Computed values

We ran r²SCAN on Tb3GaO6 (Cmc21) and found that its elastic constant (C11) is 267 GPa, its elastic constant (C12) is 86.5 GPa, its elastic constant (C13) is 98.0 GPa, its elastic constant (C22) is 255 GPa, its elastic constant (C23) is 96.6 GPa and its elastic constant (C33) is 312 GPa.

When SrCuSi4O10 (strontium copper tetrasilicate) (P4/ncc, No. 130) is calculated with r²SCAN, the vibrational free energy (50 K) is 91 meV/atom, the vibrational free energy (100 K) is 90 meV/atom, the vibrational free energy (200 K) is 81 meV/atom, the vibrational free energy (298 K) is 67 meV/atom, the vibrational free energy (600 K) is -9 meV/atom and the vibrational free energy (1000 K) is -160 meV/atom.

When AgAsO2 (C2, No. 5) is calculated with r²SCAN, the powder d is 2.27 pm/V, the largest d with pump and harmonic polarised alike is 3.72 pm/V and the Miller ratio is 0.080 pm/V.

When petzite Ag3AuTe2 is calculated with r²SCAN, the energy above hull is 1 meV/atom, the cohesive energy is 2.86 eV/atom, the density is 8.98 g/cm³ and the formation energy with spin-orbit coupling is -0.089 eV/atom. Measurements on it find a density of 9.214 g/cm³ (petzite, 298 K, X-ray density).